{"compound": "Zr6Ba2O13", "space_group": "C2/m", "system": "neutral barium vacancy, 42-atom cell", "method": "r²SCAN", "mean outward NN displacement Δr around the defect [Å]": 0.196, "largest atomic shift in the host crystal [Å]": 0.341}
{"compound": "Ga8P5As3", "space_group": "P1", "system": "antimony at the arsenic position (site 3 of 3), 1 in 6", "method": "PBEsol", "substitution energy E_sub [eV]": 0.7}